1. (11-20) ZnPtBa surface (space group P6_3/mmc, No. 194), t_film = 6.6 Å: PET-OMat-S (machine-learned potential) surface energy 0.59 J/m2
2. (110) Ti2La2O7 surface (space group C2/m, No. 12), t_film = 5.8 Å: vdW-DF-cx (remark: doubtful: it includes the strain energy of another functional's geometry) surface energy 1.04 J/m2
3. (110) full-Heusler Ru2TiSi surface, t_film = 6.3 Å: HSE06 (remark: doubtful: it includes the strain energy of another functional's geometry) surface energy 2.96 J/m2
4. (010) CdCu2SiS3Se surface (space group Cm, No. 8), t_film = 3.9 Å: HSE06 surface energy 0.43 J/m2
5. (110) RhLa3Se2 surface (space group I4/mmm, No. 139), t_film = 12.1 Å: r2SCAN surface energy 0.58 J/m2
6. (11-20) Ga2NiRh3 surface (space group P-3m1, No. 164), t_film = 4.2 Å: PBEsol surface energy 1.98 J/m2
7. YScSb2 (space group Pmmn), (010) surface, 12.0 Å film: PET-MAD-S 1.6 (machine-learned potential) surface energy 0.57 J/m2
8. (110) Mo3Ta2Ti surface (space group P4/mmm, No. 123), t_film = 9.0 Å: PBEsol surface energy 2.71 J/m2
9. (001) NiInO3 surface (space group Pnma, No. 62), t_film = 7.6 Å: r2SCAN surface energy 1.49 J/m2
10. (100) CsAsF4 surface (space group C2, No. 5), t_film = 11.4 Å: HSEsol+SOC (remark: doubtful: it includes the strain energy of another functional's geometry) surface energy 0.07 J/m2
11. (001) AuBaGe2 surface (space group Cmcm, No. 63), t_film = 11.2 Å: PBEsol surface energy 0.79 J/m2
12. (10-10) CoKCl3 surface (space group P6_3/mmc, No. 194), t_film = 5.9 Å: r2SCAN (remark: doubtful: the reference from which the result counts may be unsound) surface energy 0.09 J/m2
13. (100) Ni2Zr5 surface (space group C2/c, No. 15), t_film = 7.6 Å: WC (remark: doubtful: it includes the strain energy of another functional's geometry) surface energy 1.97 J/m2
14. (100) HgCdS2 surface (space group Pna2_1, No. 33), t_film = 14.3 Å: PET-MAD-S 1.6 (machine-learned potential) surface energy 0.31 J/m2
15. (10-10) Al7Zn2 surface (space group P-31m, No. 162), t_film = 16.9 Å: MACE-MPA-0 (machine-learned potential) surface energy 0.80 J/m2
16. (010) HgCd2Se2Te surface (space group Imm2, No. 44), t_film = 11.1 Å: PBEsol surface energy 0.27 J/m2
17. (001) NbScB3 surface (space group Cmcm, No. 63), t_film = 10.9 Å: optPBE-vdW (remark: doubtful: it includes the strain energy of another functional's geometry) surface energy 3.25 J/m2
18. Ba3Sc2Bi4 (space group C2/m), (010) surface, 7.4 Å film: PBEsol surface energy 0.71 J/m2
19. (001) W2Sc2C3 surface (space group C2/m, No. 12), t_film = 10.3 Å: HSE06 (remark: doubtful: it includes the strain energy of another functional's geometry) surface energy 2.42 J/m2
20. (10-10) Co3FeY2 surface (space group P6_3/mmc, No. 194), t_film = 8.8 Å: PBEsol surface energy 1.58 J/m2
21. (010) Cu2Mg5Ca surface (space group Immm, No. 71), t_film = 12.3 Å: LDA (remark: doubtful: it includes the strain energy of another functional's geometry) surface energy 0.87 J/m2
22. Ba4SbTe2Cl (space group I4/mmm), (100) surface, 13.7 Å film: MACE-MPA-0 (machine-learned potential) surface energy 0.25 J/m2
23. VO2(R), (110)-oriented surface, t_film = 6.4 Å: vdW-DF2 (remark: doubtful: it includes the strain energy of another functional's geometry) surface energy 0.35 J/m2
24. (110) V3SrO8 surface (space group C2/m, No. 12), t_film = 4.7 Å: LDA (remark: doubtful: it includes the strain energy of another functional's geometry) surface energy 0.57 J/m2